Computed values

[r2SCAN] CaP3 (calcium triphosphide) (C2/m, No. 12): volume = 20.5 Å³ per atom
[r2SCAN] Pt7Sb (Fm-3m): mean Bader basin volume (Pt) = 16.1 Å³, mean Bader basin volume (Sb) = 14.4 Å³
[HSE06] Ni1 Np1 O6 Tb1 (P-31c, No. 163) (remark: 4f levels left out): calculated least direct gap = 2.54 eV, calculated band gap with spin-orbit coupling = 2.28 eV
[r2SCAN] Ba1 Ir1 Rh1 Zn1 (R3m, No. 160): sizes of spin moments (with spin-orbit coupling, Rh) = 0.30 μB, sizes of spin moments (with spin-orbit coupling, Ir) = 0.23 μB, net spin moment (with spin-orbit coupling) = 0.48 μB per formula unit
[r²SCAN+rVV10] Hf1 Pm2 Rb2 Se6 (C2/m, No. 12): energy of formation = -1.88 eV per atom
[r²SCAN+rVV10] Ca5Sb2 (C2/c): plasma frequency = 1.03 eV, rms Fermi velocity = 1.80 ×10⁵ m/s, resistivity times mean free path = 92.6 ×10⁻¹⁶ Ω m², lowest plasma frequency = 0.99 eV, highest plasma frequency = 1.08 eV, resistivity times mean free path along best axis = 84.9 ×10⁻¹⁶ Ω m²
[r²SCAN+rVV10] Bi2 K2 Pd1 (Cmcm, No. 63): elastic constant (C44) = 12.9 GPa, elastic constant (C55) = 9.6 GPa, elastic constant (C66) = 12.7 GPa
[r2SCAN] O3 Sr1 Ta1 (Imma, No. 74): nearest neighbours (Ta–O) = 2.02 Å, nearest neighbours (Sr–O) = 2.69 Å